{"formula": "HgAuSeF", "sg": "P2₁/m", "xc": "an optimally tuned hybrid (PBE-based)", "tuned short-range exact-exchange admixture [%]": 32.9, "⟨r²⟩ − ⟨r⟩² of the Wannier function used for tuning [Å²]": 1.37}
{"formula": "CaGeO3", "sg": "I41/a", "xc": "DFT (r2SCAN)", "Λ50 at 300 K (phonon BTE, r2SCAN) [nm]": 50.6, "r2SCAN BTE 4ph share of heat-carrying phonon scattering at T = 300 K [%]": 4.0}
{"formula": "zinc-blende InBi", "case": "(331)-oriented surface", "xc": "r²SCAN+rVV10", "surface formation energy [J/m^2]": 0.5}
{"formula": "Ti₂CN", "sg": "R3̄m", "xc": "phonons alone in PBEsol, at 300 K", "electron mean free path at 300 K [nm]": 7.7}
{"formula": "V₂WMo", "sg": "Fm3̄m", "xc": "r²SCAN, from the Fermi surface", "mean free-carrier plasma frequency ωpl [eV]": 7.74}
{"formula": "NbIBr₂Cl", "sg": "Immm", "case": "(101)-oriented surface", "xc": "r²SCAN+rVV10", "surface formation energy [J/m^2]": 0.2}
{"formula": "MgSn2Sb2", "sg": "Cmc21", "xc": "r²SCAN+rVV10", "net magnetization [μ_B/atom]": 0.0}
{"formula": "GaAlSb2", "sg": "R3m", "xc": "a calculation of effective masses (r²SCAN on HSE06's structure, without spin-orbit coupling)", "m*_DOS,e [m_e]": 0.07, "valence-band DOS effective mass [m_e]": 1.04, "avg. mh* [m_e]": 0.33, "minimum energy separation to the next conduction band for states near the CBM [eV]": 1.08, "lightest principal electron mass [m_e]": 0.06, "largest principal value of the conduction-band effective mass tensor [m_e]": 0.11}
{"formula": "Li₄FeSi₂O₇", "sg": "Cc", "xc": "r²SCAN+U", "theoretical band gap Eg [eV]": 3.1}
{"formula": "Pr3RuCl3", "sg": "Pnma", "xc": "r²SCAN+rVV10", "remark": "4f moments left out; the magnetic order is undecided", "largest local moment [μ_B]": 0.14, "net magnetization [T]": 0.03, "absolute value of the spin polarization at EF [%]": 23}
{"formula": "SrCa₃Hf₄O₁₂", "sg": "Pm", "xc": "r²SCANh, of the electrons alone, at long wavelengths", "birefringence magnitude": 0.015, "refractive index (RI)": 1.978}
{"formula": "Cu₂VO₃(AsO₄)", "sg": "Cm", "xc": "harmonic phonons (r²SCAN+U, with PBEsol+U's Born charges)", "lowest optical phonon frequency at Γ from r2SCAN+U (negative if imaginary) [1/cm]": 38, "mean phonon wavenumber at the r²SCAN+U level [1/cm]": 385, "phonon zero-point energy EZP from r2SCAN with a Hubbard U correction [meV atom⁻¹]": 71.5, "highest r2SCAN+U phonon frequency [1/cm]": 1020, "volumetric specific heat at 298 K from r2SCAN+U harmonic phonons [MJ/(m³·K)]": 2.463}
{"formula": "Mn₅Co₆Ga", "sg": "P3̄m1", "xc": "DFT (r2SCAN)", "theoretical band gap Eg [eV]": 0.0}
{"formula": "Ho₃Pd₃Ga₈", "sg": "Immm", "xc": "DFT (r2SCAN)", "remark": "4f levels left out", "theoretical band gap Eg [eV]": 0.0}
{"formula": "HfZr", "sg": "P-6m2", "xc": "DFT (r2SCAN)", "atomic volume [Å³ per atom]": 23}
{"formula": "ZrNbPt₆", "sg": "P4/mmm", "xc": "DFT (r2SCAN)", "remark": "the magnetic order is undecided", "largest local moment [μ_B]": 0.22, "net magnetization [T]": 0.03, "absolute value of the spin polarization at EF [%]": 18, "energetic preference for ferromagnetism over the lowest-lying alternative ordering [meV per magnetic atom]": 1}